Computed values

With LAK, we obtain for Na2InGaTe4 in Amm2 (remark: doubtful) a harmonic mean of the directional hole effective masses of 1.123 m₀.